Simulation summary

(0001) surface of α-quartz SiO2 with 9.7 geminal silanols per nm², after 6.3 OH/nm² have been substituted by F, one impact of a neutral 50 eV Ar atom, incidence along the surface normal, lateral distance 0.42 Å to an F at the top and 1.70 Å to a H 0.1 Å below the top, slab temperature 0 K, at peak projectile force by r2SCAN molecular dynamics (remark: one trajectory, not a mean) => force acting on the projectile 48.8 eV/Å, projectile–F nearest-neighbor distance 1.37 angstrom, projectile depth below the topmost host atom (negative if above) -0.96 angstrom